film of EuSi2 on GaAs(001) by r2SCAN with HSE06 band edges (remark: this method failed a lab check: a barrier's change between two contacts on one III–V crystal; this method failed a lab check: a barrier's change between two nitrides or other such compounds on Si or Ge) -> Schottky barrier height for electrons 0.616 eV, Schottky barrier height for holes 0.610 eV
Fm-3m TiN(100) on Fm-3m RbI(100) by r2SCAN+rVV10 with HSE06 band edges (remark: this method failed a lab check: a barrier's change between two metals on one substrate) -> Schottky barrier height for electrons 1.17 eV, Schottky barrier height for holes 3.43 eV
P4/mmm MnPt(001)/Fmmm Rb2P3(011) contact by r2SCAN+rVV10 with HSE06 band edges (remark: this method failed a lab check: a barrier's change between two metals on one substrate) -> Schottky barrier height for electrons 0.937 eV, Schottky barrier height for holes 0.420 eV
Na(110) on ZrO2(100) (polar orthorhombic hafnia structure) by r2SCAN+rVV10 with HSE06 band edges -> Schottky barrier height for electrons 0.819 eV
film of Mg on ZnSe(001) by r2SCAN with HSE06 band edges (remark: this method failed a lab check: a barrier's change between two contacts on one III–V crystal; this method failed a lab check: a barrier's change between two nitrides or other such compounds on Si or Ge) -> Schottky barrier height for electrons 0.654 eV, Schottky barrier height for holes 1.64 eV [experiment: Mg on ZnSe: Schottky barrier for electrons = 0.49 eV (300 K, n-type; average where reported values spread)]
R-3m Bi(0001)/F-43m AgI(111)B contact by r2SCAN+rVV10 with HSE06 band edges (remark: this method failed a lab check: a barrier's change between two metals on one substrate) -> Schottky barrier height for electrons 1.00 eV, Schottky barrier height for holes 1.27 eV
film of Ag on CdSe(0001) by r2SCAN with HSE06 band edges (remark: this method failed a lab check: a barrier's change between two contacts on one III–V crystal; this method failed a lab check: a barrier's change between two nitrides or other such compounds on Si or Ge) -> Schottky barrier height for electrons 0.332 eV, Schottky barrier height for holes 1.08 eV [experiment: Ag on CdSe: Schottky barrier for electrons = 0.43 eV (300 K, vacuum cleaved, photoresponse)]
Pb on Ga2AsSb(001) by r2SCAN with HSE06 band edges (remark: this method failed a lab check: a barrier's change between two contacts on one III–V crystal; this method failed a lab check: a barrier's change between two nitrides or other such compounds on Si or Ge) -> Schottky barrier height for electrons 0.289 eV, Schottky barrier height for holes 0.122 eV
Fm-3m Au(111)/R-3m NaLuS2(0001) contact by r2SCAN+rVV10 with HSE06 band edges (remark: this method failed a lab check: a barrier's change between two metals on one substrate) -> Schottky barrier height for electrons 2.92 eV, Schottky barrier height for holes 0.328 eV
film of CaGe2 on Si(111) by r2SCAN with HSE06 band edges -> Schottky barrier height for electrons 0.200 eV, Schottky barrier height for holes 0.919 eV
single-layer antimonene on a Ni(100) electrode by r2SCAN+rVV10 with HSE06 band edges (remark: this method failed a lab check: a barrier's change between two contacts, against spectra) -> Schottky barrier height for electrons 0.934 eV, Schottky barrier height for holes 0.535 eV
Fm-3m Co2MnSi(110)/Pmc21 AlInN2(100) [wurtzite (11-20)] contact by r2SCAN+rVV10 with HSE06 band edges (remark: this method failed a lab check: a barrier's change between two metals on one substrate) -> Schottky barrier height for electrons 0.617 eV, Schottky barrier height for holes 1.90 eV